Computed values

## MnTe2 (space group Pa-3), substitutional bismuth on the tellurium site, 12.5% Bi
PBE results
density of states within about 0.4 eV of the Fermi level: 0.662 states/eV per atom
spin polarisation near the Fermi level: -18.62 %
net spin moment of the cell: 13.45 μB
largest spin moment on one atom: 3.587 μB

## SnSiC2 (space group R3m)
PBEsol results
lattice constant a: 3.323 Å
lattice constant c: 16.38 Å
density: 5.435 g/cm³
mean distance to the nearest neighbour: 1.951 Å
shortest distance between two atoms: 1.853 Å

## Na3Ag2Cl5 (space group Immm)
PBE results
mean electron effective mass: 0.36 electron masses

## Sb2Te3 (space group R-3m), freestanding sheet, 3 layers
PBE+D3(BJ) results
ionization potential: 4.5 eV

## C4Mo3W (space group P-6m2), substitutional oxygen on the carbon site (next to 6 Mo), 1 in 12
PBEsol results
density of states within about 0.4 eV of the Fermi level: 0.169 states/eV per atom

## CeGe2Ni2 (space group I4/mmm)
r2SCAN results
density of states within about 0.2 eV of the Fermi level: 1.186 states/eV per atom

## Ge2SeSnTe2 (space group P3m1), (11-20) face, 6.2 Å film
PBE results
electron affinity: 4.2 eV

## CsCl-type CsBr (space group Pm-3m)
PBE0 results
calculated band gap: 6.5 eV
measured: band gap 7.3 eV

## CdHgSTe (space group R3m), Se substituting for Te, 1 in 7
PBEsol results
lattice constant a: 4.345 Å
lattice constant c: 21.36 Å
mean distance from the doped site to its 4 nearest neighbours: 2.633 Å
change in volume per atom: -1.410 %

## Ba4GeIn2Mg2Si3 (space group Fmm2), neutral magnesium interstitial, 24-atom cell
r2SCAN results
density of states within about 0.4 eV of the Fermi level: 0.300 states/eV per atom

## AsB2Sb (space group P-4m2), substitutional silicon on the antimony site, 1 in 8
PBE results
calculated widest gap near the Fermi level: 0.898 eV
calculated gap between filled and empty levels: 0.000 eV

## epsilon-NTa (space group P-62m), (10-10) face, 12.0 Å film
MACE-MPA-0 (machine-learned potential) results
surface energy: 1.7 J/m²

## AlBSb2 (space group R3m), substitutional zinc on the boron site, 1 in 7
WC results
remark: doubtful: it includes the strain energy of another functional's geometry
substitution energy: -1.5 eV

## GeIn2Te4 (space group R-3m), freestanding sheet, 1 layer
LDA (VWN) results
density of states within about 0.2 eV of the Fermi level: 0.236 states/eV per atom

## ZrTaC2 (space group P4/mmm), neutral Zr vacancy, 32-atom cell, from the pure elements
PBE results
formation energy: 6.5 eV

## Cl3Sc (space group R-3), freestanding sheet, 4 layers
rVV10 results
electron affinity: 4.5 eV

## WMoSe3Te (space group P3m1), neutral Mo vacancy (next to 3 Se and 3 Te), 36-atom cell, from the pure elements
vdW-DF results
remark: doubtful: it includes the strain energy of another functional's geometry
formation energy: 3.1 eV

## CdZn3S2Se2 (space group P3m1)
revPBE results
hole mass (harmonic mean over directions): 0.364 m_e

## TiHfCN (space group R3m), neutral C-on-N antisite, 28-atom cell
r2SCAN results
mean outward shift of the defect site's first shell of neighbours: -0.013 Å
largest shift of a host atom: 0.022 Å

## SiTiY (space group P4/nmm), (100) face, 8.1 Å film
BLYP results
density of states within about 0.2 eV of the Fermi level: 1.134 states/eV per atom
spin polarisation near the Fermi level: -1.34 %
largest spin moment on one atom: 0.618 μB

## F4NiPt (space group Cmmm)
LDA results
remark: doubtful
largest spin moment on one atom: 1.337 μB

## PbSnS2 (space group Amm2), (010) surface, 6.1 Å film
rVV10 results
remark: doubtful
calculated smallest direct gap: 1.246 eV

## CCaN2 (space group R-3m), neutral copper at an interstitial site, 52-atom cell, from the pure elements
LDA results
formation energy: 3.4 eV

## N5Ti2Zr3 (space group C2/m), (100) face, 14.2 Å film
PBEsol results
remark: doubtful: it includes the strain energy of another functional's geometry
surface energy: 2.0 J/m²